[GGA-PBEsol] cubic Cs2TlMnCl6 (space group Fm-3m), (110)-oriented surface, slab thickness = 7.5 Å: electron affinity = 5.21 eV
[PET-MAD-S 1.6 (machine-learned potential)] orthorhombic GaAlNAs (space group P222_1), neutral V_Ga defect, vs. pure elements, 32 atoms/cell: defect formation energy = 1.03 eV
[GGA-PBEsol] rhombohedral Na4AgI5 (space group R-3m): bulk modulus = 21 GPa
[PET-OMat-S (machine-learned potential)] rhombohedral LaZr4Se8 (space group R-3m), Ti_Zr defect (site 2 of 2), site fraction 1/16: substitution energy = 0.74 eV
[r²SCAN] La3Ni (space group Pnma), (100) surface, 7.0 Å film: surface energy = 0.90 J/m2
[GGA-PBEsol] Y2Ge3N4O3, slab model of the (100) surface, around 8 Å in thickness, indices relative to the ordered structure's axes, outermost N exchanged for P: mean distance to the nearest neighbour = 1.928 Å, height between the outermost atoms = 7.971 Å, distance from a replaced site to the nearest atom of the rest of the film = 2.335 Å
[r²SCAN] triclinic copper selenate (space group P-1), N_O defect (site 2 of 4), site fraction 1/24: net spin moment of the cell = 5 μB, largest spin moment on one atom = 0.701 μB
[MACE-MPA-0 (machine-learned potential)] orthorhombic Ga7BAs4Sb4 (space group Amm2): shear modulus (Hill average) = 27.92 GPa, Young's modulus (Hill average) = 71.79 GPa, Poisson's ratio (Hill average) = 0.286, Vickers hardness (empirical estimate) = 4.216 GPa